First-principles data

low-cristobalite SiO₂(101) (single-silanol coverage: 4.9 nm⁻²), band of the symmetric C-H stretch of CH3 bonded to Ga (2 modes per cell) at the reacting site after the step O-SiMe3* + GaMe3 → O-GaMe2* + SiMe4 (earlier: SiMe3(NMe2) binds at O-H and loses NMe2 as HNMe2), 1.6 nm² cell by PBEsol (remark: not checked against measurements; the product may have lower forms; rough, from few k-points) -> infrared intensity (per cell, summed over both in-plane directions) 5.1 km/mol